polar orthorhombic (Pca21) Hf0.5Zr0.5O2 with La on 6.25% of the cation sites and Ta on 6.25% of the cation sites, (001) film at +2% biaxial strain, one quasi-random Hf14Zr14La2Ta2O64 cell, lowest unconstrained path found for polarization reversal in 32 formula units by GGA-PBEsol (remark: not checked against measurements; the path passes a structure below both polar states; its saddle is one of uniform reversal) -> switching barrier 8.1 meV per formula unit
gaseous GeH2(CF3), name: dihydrido(trifluoromethyl)germanium by binary-encounter-Bethe (BEB) theory on G0W0 levels//ωB97X-D3(BJ) (remark: not checked against measurements) -> total electron-impact ionization cross section at 10 eV 0.0531 Å², total electron-impact ionization cross section at 12 eV 0.262 Å², total electron-impact ionization cross section at 15 eV 0.862 Å², total electron-impact ionization cross section at 20 eV 2.38 Å², total electron-impact ionization cross section at 30 eV 5.25 Å², total electron-impact ionization cross section at 50 eV 7.90 Å²
a-In–Ga–Zn–O with cation ratio In:Ga:Zn = 3:2:1, In atom (bonded to 5 O at 2.07 to 2.30 Å) (the 3rd highest in coupling of 3 such), pristine, quenched model 3 by r2SCAN with semicore states (remark: such values missed their lab check, which had only other elements; a learned potential made the glass) -> quadrupole coupling C_Q of ¹¹⁵In -297 MHz
(1̄11) facet of monoclinic HfO₂ hydroxylated to 2.3 terminal and 2.3 bridging OH sites per nm², band of the bend of OH bonded to Hf and In (the higher in wavenumber of 2 such; one mode per cell) at the reacting site after the step O-H* + InMe3 → O-InMe2* + CH4, lateral cell size 1.3 nm² by rev-vdW-DF2 (remark: not checked against measurements; the product may have lower forms) -> infrared intensity (per cell, field normal to the surface) 45 km/mol
α-cristobalite SiO₂(101) slab bearing 4.9 single silanols (≡Si-OH) per square nanometer of surface, band of the O-H stretch of weakly hydrogen-bonded OH bonded to Si (one mode per cell) at the reacting site before the step O-HfCl3* + NH3 → O-HfCl2(NH2)* + HCl (earlier: HfCl4 binds at O-H and loses Cl as HCl), lateral cell size 1.6 nm² by rev-vdW-DF2 (remark: not checked against measurements) -> infrared intensity (per cell, field normal to the surface) 1.9 km/mol
the C11b MoSi2(110) / 4 atomic planes of bcc W(110) / C11b MoSi2(110) junction, listed from the bottom up, matched at 4:10:4 surface cells, strained by up to 0.7%, each crystal's close-packed rows turned from the last one's by 4° then 4° by GGA-PBEsol (remark: the same calculation in r2SCAN missed its lab check; an idealized interface) -> work of adhesion (between the W and the upper MoSi2) 4.77 J/m²
H interstitial in amorphous In-Sn-Zn-O (In:Sn:Zn = 4:1:1), averaged over samples, Fermi level at EC, chemical potential from ½H₂ by DD-PBE0 (remark: a learned potential made the glass; not checked against measurements) -> formation energy at the most stable site (charge +1) -1.30 eV, formation energy at the most stable site (charge -1, counting only the hydride at -1) 0.82 eV
a-Ga-Zn-O (cation ratio Ga:Zn = 1:2), O atom (bonded to 1 Ga and 3 Zn; 2.89 Å from the defect) at an O vacancy (charge +2; the missing O was bonded to 1 Ga and 3 Zn; nearest metals Zn at 2.3 Å, Zn at 2.8 Å, Zn at 3.3 Å, Zn at 3.3 Å and Zn at 3.6 Å) by HSE06 on r2SCAN geometries (remark: such values missed their lab check; a learned potential made the glass; includes a lasting rearrangement of the glass) -> quadrupole coupling C_Q of ¹⁷O 2.69 MHz
α-AlF₃(011̄2) carrying one AlF₃ adspecies, ligand transfer F* + Si(CH3)3(NMe2) → NMe2* + SiF(CH3)3, which hands NMe2 to the added Al atom (originally bonded to 5 F), lateral cell area of 1.92 nm² by ωB97M-V//r2SCAN+rVV10 (remark: r2SCAN+rVV10 missed its lab check on barriers; the product has a lower form) -> overall barrier (largest rise from any state to a later one, desorption included) 2.41 eV
regular Hf–O bond, near-interface, HfO₂ on InAs(001) with In termination, 3.2 Å into the amorphous HfO2 from interface 1, the upper cation-terminated (001) face of InAs against HfO2, total charge 0, reaction: among the atoms of Hf-O + H2, a step that breaks In-O, In-O, O-Hf, O-Hf, Hf-O and H-H and forms In-O, In-H, O-Hf, O-H, O-Hf, Hf-O and Hf-O by HISS (remark: one path at one site in one model; not checked against measurements) -> energy of the initial state relative to the neutral site alone and H2 in the gas 0.36 eV, energy of the final state relative to the neutral site alone and H2 in the gas 0.77 eV
Ru1 Ti1 in Pm3̄m, #221, Sb diffusing by the vacancy mechanism, on the Ti sublattice, in a pair with one Ti vacancy by optB86b-vdW on r2SCAN geometries (remark: the same calculation in r2SCAN missed its lab check) -> activation energy of diffusion at a fixed vacancy concentration 2.45 eV
zinc-blende InP in F-43m, Rh on In's site, net spin 1 μB at charge +1 and 2 μB at charge 0 by DD-r2SCAN (remark: the spin is unsure) -> mass-weighted displacement ΔQ between the charge states (+1/0) 2.42 amu^½ Å, largest displacement of an atom between the charge states (+1/0) 0.12 Å
baddeleyite (ZrO₂), Y incorporated on the Zr sublattice paired with Y incorporated on the Zr sublattice (Y_Zr–Y_Zr), ground-state structure at each charge state q by r²SCAN (remark: the pair may not be bound; not checked against measurements) -> lowest principal value of the elastic dipole (positive if it expands the crystal) (charge -2, Fermi level at the valence band top) 11.9 eV, middle principal value of the elastic dipole (positive if it expands the crystal) (charge -2, Fermi level at the valence band top) 17.2 eV, highest principal value of the elastic dipole (positive if it expands the crystal) (charge -2, Fermi level at the valence band top) 23.0 eV
HCl-induced Sn–O bond scission in SnF₃-OSi(OH)₃ (a cluster representing tin silicate) in water, 3 additional explicit water molecules, 1 M preassociated etchant, incoming ligand binds to the metal first by r2SCAN-D4/SMD//B3LYP-D4 (remark: this method missed its lab check; includes the metal's uptake of water; the metal may hold too few waters; forms with a further bridge, which can be much lower, were left out) -> Gibbs energy of the reactant complex relative to the separated reactants (25 °C) -107.7 kJ/mol, Gibbs energy of the first transition state relative to the separated reactants (Sn-Cl forms, 25 °C) -67.4 kJ/mol, Gibbs energy of the first intermediate relative to the separated reactants (with the bond whole and a new group other than water on the metal, 25 °C) -141.4 kJ/mol, Gibbs energy of the second transition state relative to the separated reactants (H transfer, 25 °C) -140.0 kJ/mol, Gibbs energy of the second intermediate relative to the separated reactants (with the bond whole and a new group other than water on the metal, 25 °C) -140.2 kJ/mol, Gibbs energy of the third transition state relative to the separated reactants (Sn-O breaks, 25 °C) -92.0 kJ/mol
Ti on the Ru site at the coincidence interface between RuAl(110) and Si-terminated 3C-SiC(111), solute coverage 1 atom per 1.64 nm², 13:20 coincidence cell, 16.1° rotation, SiC strained 0.8% and -1.3% by RPBE (remark: the same calculation in r2SCAN missed its lab check; an idealized interface, with no sites tried inside the SiC; includes a transfer of charge that parted faces wouldn't have) -> Rice-Wang change in the work of separation per solute atom (negative if embrittling) (solute on the SiC fracture surface) 0.66 eV
CH₄ on Al/Co-terminated CoAl(110) in the presence of preadsorbed AlCl (4.4 × 10¹⁴ cm⁻²), simulation cell of 0.91 nm² in the surface plane by RPBE//rev-vdW-DF2 (remark: the same calculation in rev-vdW-DF2 missed its lab check on clean surfaces; the program warned about an electronic state) -> adsorption energy (negative if bound) 0.15 eV, change in adsorption energy from the clean surface (positive if weaker) 0.09 eV
a-In-Ga-O (cation ratio In:Ga = 1:2), Ga atom (bonded to 4 O; 3.59 Å from the defect) at interstitial H (charge -1; as a hydroxyl; nearest metals Ga at 2.4 Å, In at 2.8 Å, Ga at 2.9 Å, Ga at 3.1 Å and Ga at 3.4 Å) by r²SCAN (remark: not checked against measurements; a learned potential made the glass; metals trap two of the electrons, and in HSE06 such forms are almost never as stable as charge +1; without the cell's charged background, about 0.2 eV higher per unit of positive charge; with the core hole its sign may differ) -> initial-state Ga 1s binding-energy shift (relative to its element's mean in the defect-free film) 0.10 eV, initial-state Ga 1s binding-energy shift (relative to the same atom without the defect) 0.00 eV
single H substituting for one O in amorphous In–Hf oxide of composition In:Hf = 5:1, Fermi level at Ec, μ referenced to ½E[O₂] and ½E[H₂] by HSE (remark: a learned potential made the glass; not checked against measurements) -> standard deviation over sites of the formation energy (charge +1) 0.37 eV
Ga1 P1, Ge incorporated on the P sublattice (Ge_P), net spin moment: 1 μB for charge 0, 0 μB for charge -1 by r²SCAN (remark: depends on the cell's size; such values missed their lab check) -> emission width at 0 K (electron capture at charge 0) 0.13 eV
surface formed by adsorbing 3.5 O per nm² on clean NiSi(010) (Miller indices in the Pnma cell whose shortest axis is b), lateral cell area of 1.13 nm² by r2SCAN+rVV10 (remark: a rebuilt layer, which a real surface needn't reach; the starting surface has a lower form) -> mean Bader charge (added O bonded to 2 Si) -1.64 e, mean O-Si bond length (added O bonded to 2 Si) 1.698 Å
NH₃* → NH₂* + H* on Ru(0001) with 3.1 nm⁻² of preadsorbed N,N'-dimethylacetamidinate, 1.59 nm² cell, Me-amd: N,N'-dimethylacetamidinate by r2SCAN+rVV10//rev-vdW-DF2 (remark: the same calculation in rev-vdW-DF2 missed its lab check on clean surfaces' barriers) -> activation barrier from the adsorbed reactant 1.30 eV, reverse activation barrier from the separately adsorbed products 1.79 eV, energy of the transition state relative to the gas-phase reactant 0.59 eV
gaseous Cu(acac)(thf), name: (acetylacetonato)(tetrahydrofuran)copper by G0W0@ωB97X-D3(BJ)//ωB97X-D3(BJ) (remark: not checked against measurements) -> binding energy of occupied level 19 (counted from the highest, with levels of like energy grouped) 15.3 eV, binding energy of occupied level 20 (counted from the highest, with levels of like energy grouped) 15.5 eV, binding energy of occupied level 21 (counted from the highest, with levels of like energy grouped) 15.6 eV, binding energy of occupied level 22 (counted from the highest, with levels of like energy grouped) 15.6 eV, binding energy of occupied level 23 (counted from the highest, with levels of like energy grouped) 16.6 eV, binding energy of occupied level 24 (counted from the highest, with levels of like energy grouped) 17.7 eV
bare MgO(100) surface, band of the rock of CH3 bonded to Si (mixed with the antisymmetric Si-C stretch of CH3 bonded to Si; the 3rd highest in wavenumber of 3 such; one mode per cell) at the reacting site after the step SiMe3(NMe2) → SiMe3* + NMe2*, lateral cell size 1.4 nm² by r2SCAN+rVV10 (remark: the product may have lower forms) -> share of the named motion in the band 60 %
amorphous Ga₂O₃, Ga atom (neighbours O at 1.77, 1.87, 1.88 and 1.89 Å; nearest metal Ga at 2.79 Å; 7.16 Å from the defect) at an O vacancy holding one H (charge 0; as H on metal; the missing O was bonded to 3 Ga; nearest metals Ga at 2.0 Å, Ga at 2.1 Å, Ga at 2.1 Å, Ga at 3.0 Å and Ga at 3.2 Å) by HSE06 on r2SCAN geometries (remark: a learned potential made the glass; this form is never the stable one in HSE06) -> net s spin on the atom (in its PAW sphere) 0.002 electrons, net p spin on the atom (in its PAW sphere) 0.002 electrons, net d spin on the atom (in its PAW sphere) 0.000 electrons